With CCSD(T)//ωB97X-D3(BJ), we obtain for bond scission in a free Ni(PF<sub>3</sub>) molecule yielding Ni and PF<sub>3</sub> (remark: not checked against measurements; some of this molecule's thresholds have a large triples correction) a bond dissociation energy at 0 K of 1.79 eV.

With PBE0-D3(BJ)//ωB97X-D3(BJ), we obtain for the dissociation of TaF<sub>5</sub>(PH<sub>3</sub>) into TaF<sub>4</sub>(PH<sub>3</sub>) and F in the gas phase (remark: not checked against measurements) a bond dissociation energy at 0 K of 6.03 eV.

Calculations on the gas-phase dissociation HfMe(NMe2) → HfMe + NMe2 with ωB97M-V//ωB97X-D3(BJ) (remark: not checked against measurements; the spin-orbit correction may lower a closed shell slightly too much) yield a bond dissociation energy at 0 K of 3.92 eV.

With ωB97M-V//ωB97X-D3(BJ), we obtain for the gas-phase dissociation TiCl(NMe2)2 → Ti(NMe2)2 + Cl (remark: not checked against measurements) a bond dissociation energy at 0 K of 5.15 eV.

Calculations on RuF2Cl → RuF2 + Cl (gas phase) with ωB97M-V//ωB97X-D3(BJ) (remark: not checked against measurements) yield a bond dissociation energy at 0 K of 2.43 eV.

Calculations on the dissociation of IrO(OH) into Ir(OH) and O in the gas phase with PBE0-D3(BJ)//ωB97X-D3(BJ) (remark: not checked against measurements; includes a large, rough spin-orbit shift) yield a bond dissociation energy at 0 K of 5.66 eV.

Calculations on the gas-phase dissociation C2H5F → CH2F + CH3 (parent molecule: fluoroethane) with B2GP-PLYP-D3(BJ)//ωB97X-D3(BJ) (remark: not checked against measurements) yield a bond dissociation energy at 0 K of 3.83 eV.

With r2SCAN-D4//ωB97X-D3(BJ), we obtain for the gas-phase dissociation Co(CO)(NO)(CNMe) → Co(CO)(NO) + CNMe (CNMe: methyl isocyanide) (remark: not checked against measurements) a bond dissociation energy at 0 K of 1.98 eV.

With B2GP-PLYP-D3(BJ)//ωB97X-D3(BJ), we obtain for the dissociation of CHBr<sub>2</sub> into CBr<sub>2</sub> and H in the gas phase (remark: not checked against measurements) a bond dissociation energy at 0 K of 3.74 eV.

With PBE0-D3(BJ)//ωB97X-D3(BJ), we obtain for the dissociation of TiCl<sub>2</sub>(OH) into TiCl(OH) and Cl in the gas phase (remark: not checked against measurements) a bond dissociation energy at 0 K of 4.67 eV.

Calculations on the dissociation of gaseous C<sub>3</sub>F<sub>6</sub> into C<sub>2</sub>F<sub>3</sub> and CF<sub>3</sub> (parent molecule: hexafluoropropene) with PBE0-D3(BJ)//ωB97X-D3(BJ) (remark: not checked against measurements) yield a bond dissociation energy at 0 K of 4.51 eV.

With ωB97M-V//ωB97X-D3(BJ), we obtain for the gas-phase dissociation MeNHNH2 → CH3NNH2 + H (parent molecule: methylhydrazine) (remark: not checked against measurements) a bond dissociation energy at 0 K of 3.29 eV.

With r2SCAN-D4//ωB97X-D3(BJ), we obtain for the gas-phase dissociation MoOBr2 → MoOBr + Br (remark: not checked against measurements) a bond dissociation energy at 0 K of 3.88 eV.

Calculations on the gas-phase dissociation Ni(MeCp)2 → Ni(MeCp) + MeCp with ωB97M-V//ωB97X-D3(BJ) (remark: not checked against measurements) yield a bond dissociation energy at 0 K of 3.42 eV.

With CCSD(T)//ωB97X-D3(BJ), we obtain for the dissociation of XeF<sub>4</sub> into XeF<sub>3</sub> and F in the gas phase (remark: not checked against measurements) a bond dissociation energy at 0 K of 2.51 eV.

Calculations on the gas-phase dissociation ZnMe2(PMe3) → ZnMe(PMe3) + CH3 with B2GP-PLYP-D3(BJ)//ωB97X-D3(BJ) (remark: not checked against measurements) yield a bond dissociation energy at 0 K of 3.07 eV.

Calculations on the splitting of PO(g) into atomic phosphorus and atomic oxygen with B2GP-PLYP-D3(BJ)//ωB97X-D3(BJ) (remark: not checked against measurements) yield a bond dissociation energy at 0 K of 6.04 eV.

With r2SCAN-D4//ωB97X-D3(BJ), we obtain for the gas-phase dissociation Zr(tBu)Cl3 → ZrCl3 + tBu (remark: not checked against measurements) a bond dissociation energy at 0 K of 2.43 eV.

Calculations on the gas-phase dissociation Si(NMe2)3(OiPr) → Si(NMe2)2(OiPr) + NMe2 with B2GP-PLYP-D3(BJ)//ωB97X-D3(BJ) (remark: not checked against measurements) yield a bond dissociation energy at 0 K of 4.27 eV.

Calculations on the gas-phase dissociation InCl2(StBu) → InCl2 + StBu with ωB97M-V//ωB97X-D3(BJ) (remark: not checked against measurements) yield a bond dissociation energy at 0 K of 2.93 eV.

Calculations on the gas-phase dissociation TiCpH → TiH + Cp with r2SCAN-D4//ωB97X-D3(BJ) (remark: not checked against measurements) yield a bond dissociation energy at 0 K of 4.16 eV.

Calculations on the gas-phase dissociation SiMe(OEt) → Si(OEt) + CH3 with PBE0-D3(BJ)//ωB97X-D3(BJ) (remark: not checked against measurements) yield a bond dissociation energy at 0 K of 3.05 eV.

Calculations on the gas-phase dissociation Ir(OMe)3 → Ir(OMe)2 + OCH3 with r2SCAN-D4//ωB97X-D3(BJ) (remark: not checked against measurements; a ground state's spin is unsure) yield a bond dissociation energy at 0 K of 2.81 eV.

Calculations on the dissociation of CoHF into CoF and H in the gas phase with CCSD(T)//ωB97X-D3(BJ) (remark: not checked against measurements; a ground state's spin is unsure) yield a bond dissociation energy at 0 K of 3.06 eV.

With r2SCAN-D4//ωB97X-D3(BJ), we obtain for the gas-phase dissociation ZnMe(SH) → ZnMe + SH (remark: not checked against measurements) a bond dissociation energy at 0 K of 3.64 eV.

Calculations on the gas-phase dissociation GaH2F → GaH2 + F with B2GP-PLYP-D3(BJ)//ωB97X-D3(BJ) (remark: not checked against measurements) yield a bond dissociation energy at 0 K of 5.70 eV.

With B2GP-PLYP-D3(BJ)//ωB97X-D3(BJ), we obtain for the gas-phase dissociation SiH(NEt2)2 → Si(NEt2)2 + H (remark: not checked against measurements) a bond dissociation energy at 0 K of 1.87 eV.

With ωB97M-V//ωB97X-D3(BJ), we obtain for the gas-phase dissociation Zr(NMe2) → Zr + NMe2 (remark: not checked against measurements; a ground state's spin is unsure; an atom's spin-orbit lowering may be too small) a bond dissociation energy at 0 K of 3.42 eV.

With PBE0-D3(BJ)//ωB97X-D3(BJ), we obtain for the gas-phase dissociation GeH2(PMe3) → GeH2 + PMe3 (remark: not checked against measurements) a bond dissociation energy at 0 K of 1.63 eV.

With r2SCAN-D4//ωB97X-D3(BJ), we obtain for the gas-phase dissociation GaMe2(nPr) → GaMe(nPr) + CH3 (remark: not checked against measurements) a bond dissociation energy at 0 K of 2.98 eV.

With r2SCAN-D4//ωB97X-D3(BJ), we obtain for the dissociation of gaseous InCl(OH<sub>2</sub>) into InCl and H<sub>2</sub>O (remark: not checked against measurements) a bond dissociation energy at 0 K of 0.39 eV.

With PBE0-D3(BJ)//ωB97X-D3(BJ), we obtain for the gas-phase dissociation RhCp(C2Me2) → Rh(C2Me2) + Cp (C2Me2: 2-butyne) (remark: not checked against measurements) a bond dissociation energy at 0 K of 3.72 eV.